Computed values

rhombohedral BaTiO3 (R3m), Br on O's site; DD-RSH-CAM (remark: a further charge may be stable; this method missed its lab check); highest stable defect charge state 1 e; lowest stable charge state 0.00 e
zinc-blende ZnS, interstitial Cu atom (Cuᵢ); r2SCAN with HSE06 band edges (remark: a lower state may be missing; a charge may not be stable; a further charge may be stable); highest stable defect charge state 1 e; lowest stable charge state -1 e
ceria (CeO₂) (Fm-3m), interstitial B atom (Bᵢ); DD-RSH-CAM (remark: a lower state may be missing; a further charge may be stable; this method missed its lab check); highest stable defect charge state 3 e; lowest stable charge state 0.00 e
magnesium zinc selenide MgZn7Se8 (F-43m), Zn-site K, ordered compound, not a random alloy, Wyckoff site 4b, 4 × Se at d_avg = 2.47 Å; r2SCAN with HSE06 band edges (remark: a further charge may be stable; this method missed its lab check); highest stable defect charge state 0.00 e; lowest stable charge state -1 e
Ga3AlP4 (P-43m), Pt on Ga's site, an ordered alloy; DFT-HSE06; highest stable defect charge state 1 e